Calculated properties

formula & symmetry & case & functional & result \\
\hline
intermetallic NiIr2 & #164 & constrained to the RuIr2 lattice & PBEsol+SOC & magnetic moment 0.15 Bohr magnetons per atom \\
Hg2SnGeAs3P & P1 & - & HSE06 & cell volume per atom 26.1 Å³/atom \\
HfNb2WP4 & Pmm2 & - & PET-OMat-S (machine-learned potential) & GH 97.95 GPa; Young's modulus (Voigt–Reuss–Hill average) 248.7 GPa; Poisson's ratio (Voigt–Reuss–Hill average) 0.270; longitudinal wave velocity of the polycrystalline aggregate 6.002 km/s; transverse wave speed cT in a polycrystalline solid 3.370 km/s; θD^el 441.5 K \\
beryllium zinc selenide (BeZnSe2) & #115 & +2% uniaxial deformation along [001] & SOGGA & calculated Eg (direct) 2.306 eV \\